{"formula": "a 4-atom Mn cluster on bare WC(0001), ending in W", "case": "lowest flat-lying form", "xc": "r²SCAN+rVV10", "shortest Mn-Mn distance in the cluster [Å]": 2.72, "nearest-neighbour distance to surface W [Å]": 2.68, "Σq_Bader over the cluster atoms [e]": 0.63, "Σm_Hirshfeld over the cluster atoms (spin only) [Bohr magnetons]": 16.8, "E_adh, frozen free-cluster reference (positive = bound) [eV]": 10.07}
{"formula": "S on N's site with added H near the interface of Si3N4 on the polar faces of GaN", "case": "3.9 Å into the GaN from interface 1, the Ga face, (0001), of GaN against Si3N4", "xc": "HSE06", "remark": "one site in one model; not checked against measurements", "ΔE_rxn for passivation at E_F = (E_C + E_V)/2 of GaN (molecular H₂ reservoir, negative = exothermic) [eV]": 0.90}